{"formula": "ordered In0.25Ga0.75(100) slab", "sg": "No. 139", "case": "10.2-Å-thick slab", "xc": "optB88-vdW", "remark": "doubtful: it includes the strain energy of another functional's geometry", "surface energy [J/m^2]": 0.4}